First-principles data

When a top Mn atom (originally bonded to 5 Cl) carrying 1 SCH3 (the surface has 1 Cl fewer) on (10-14) surface of MnCl2 (1.58 nm² cell) is calculated with r2SCAN+rVV10, the atoms-in-molecules (AIM) Bader charge of Mn is 1.38 e, the total Bader charge of the ligands is -0.57 e, the outward movement of the Mn atom is -0.01 Å, the shortest Mn–surface bond length is 2.39 Å and the no. of Mn-surface bonds left is 4.